DFT results

Compound & System & Functional & ⟨d(B–host)⟩ for the bonds of B in the top atomic layer [Å] & Average boron–host bond length (boron in the second atomic layer) [Å] & Mean length of the B atom's bonds to the host (in the third atomic layer (between the dimer rows)) [Å] & Mean length of the B atom's bonds to the host (in the third atomic layer (under a dimer row)) [Å] & Mean length of the B atom's bonds to the host (in the fourth atomic layer (between the dimer rows)) [Å] & Mean length of the B atom's bonds to the host (in the fourth atomic layer (under a dimer row)) [Å] \\
\hline
H-terminated Ge(001)-(2×1) & neutral B atom on Ge's site, 1.28 nm² cell & r2SCAN+rVV10 & 2.13 & 2.12 & 2.17 & 2.12 & 2.17 & 2.12 \\